{"compound": "Ag2CdSSe3Si(010) slab", "space_group": "Cm", "system": "slab thickness = 8.2 Å", "method": "HISS", "theoretical smallest direct gap [eV]": 2.531}
{"compound": "V2NAs", "space_group": "P63/mmc", "system": "Nb substituting for V, 1 in 16", "method": "DFT-PBEsol", "substitution energy [eV]": 0.23}
{"compound": "In3Ni5RhSn3", "space_group": "Pmm2", "system": "gallium-on-tin substitution (next to 3 In, 4 Ni and 2 Rh), 1/6 substitution", "method": "vdW-DF3-opt2", "density of states within about 0.4 eV of the Fermi level [states/eV per atom]": 0.495}
{"compound": "CoGe2PdTi2", "space_group": "Amm2", "system": "copper-on-cobalt substitution (next to 4 Ge, 2 Pd and 6 Ti), 1/6 substitution", "method": "DFT-PBEsol", "substitution energy [eV]": 0.25}
{"compound": "HfS2", "system": "titanium-on-hafnium substitution in a sheet, dopant: Ti, 6.25%", "method": "DFT-r2SCAN", "ionization potential [eV]": 6.70}
{"compound": "BiCuSnTe3", "space_group": "P21/m", "method": "DFT-PBEsol", "elastic Debye temperature [K]": 151.2}
{"compound": "CoMo2Ni", "space_group": "I4/mmm", "method": "PBEsol+SOC", "magnetic moment [μB/atom]": 0.16}
{"compound": "SbAsTe3", "space_group": "Pnma", "system": "sheet, 3 layers", "method": "HSE06+D3", "theoretical smallest direct gap [eV]": 1.055}
{"compound": "InS3Si", "system": "isolated sheet", "method": "HSE12", "electron affinity [eV]": 4.16}
{"compound": "IrMg5Pd4", "space_group": "P4/mmm", "method": "DFT-PBEsol", "volume [Å³/atom]": 15.3}
{"compound": "Hf2GeAs3", "space_group": "P-4m2", "system": "neutral Ge-on-As antisite (8-fold site), 24-atom cell", "method": "DFT-r2SCAN", "mean outward shift of the defect site's first shell of neighbours [Å]": -0.015, "largest shift of a host atom [Å]": 0.038}
{"compound": "ScNi5", "space_group": "Cmmm", "method": "DFT-PBEsol", "density [g/cm³]": 7.597, "mean distance to the nearest neighbour [Å]": 2.410, "mean distance from Sc to its 18 nearest neighbours [Å]": 2.931}